Computed values

DFT-PBE gives NaInO2 (sodium indate) [P4mm] (remark: doubtful) a mean distance from the Na site to its 4 nearest neighbours of 2.522 Å.